Q: What does r2SCAN, with a core hole give for Tl5Cd2Te5 [C2/m] (element: Tl)?
A: The average Tl 4f7/2 core-electron binding energy (CEBE) in the core-hole approach is 117.54 eV and the span of 4f7/2 XPS binding energies over all thallium sites is 0.41 eV.